Calculated properties

B1 cadmium oxide was studied in rev-vdW-DF2, where its mean density of states in a window of roughly ±0.2 eV centred on E_F equals 0.265 states/eV per atom, its Fermi velocity averaged over the Fermi surface equals 2.219 10⁵ m/s, its Voigt–Reuss–Hill shear modulus equals 47.04 GPa, its Young's modulus (Voigt–Reuss–Hill average) equals 126.2 GPa, its elastic stiffness c11 equals 199.2 GPa and its elastic stiffness c12 equals 98.64 GPa.
C2H8ClNOGe [P-1] (at 3 GPa) was studied in r2SCAN+D3(BJ), where its directionally averaged hole effective mass (harmonic mean) equals 2.220 mₑ.
Within EAM (force field), Fe3Pt2Ni3 [R3m, no. 160] is found to have an elastic stiffness c44 of 45.56 GPa, a ν_H of 0.362, a polycrystalline P-wave velocity of 4.166 km/s, a transverse wave speed c_T in a polycrystalline solid of 1.937 km/s and a Debye temperature from elastic constants of 283.5 K.
CeIrAl4Ga2 [P4/mmm, no. 123] was studied in rVV10, where its average volume per atom equals 18.9 Å³/atom.
YAu2GaAl [P4/nmm] (+1.6% biaxial strain in the (001) plane, other dimensions held) was studied in r2SCAN, where its average nearest-neighbor distance equals 2.691 Å, its shortest Y nearest-neighbour distance equals 3.283 Å and its distance from yttrium to the furthest atom in its first coordination sphere equals 3.485 Å.
GeIn2S2Te2 [Pmm2, no. 25] (under 0.5 GPa) was studied in GAM, where its mean density of states in a window of roughly ±0.4 eV centred on E_F equals 0.290 states/eV per atom.
Within rVV10, SnPAs2 [R3m, no. 160] is found to have an enthalpy of formation of 0.15 eV atom⁻¹.
Within r2SCAN, MoRu6Co [Cmm2, no. 35] (-1.6% [010] uniaxial strain) is found to have a distance from ruthenium to the furthest atom in its first coordination sphere of 2.786 Å and an average transverse strain of 0.438 %.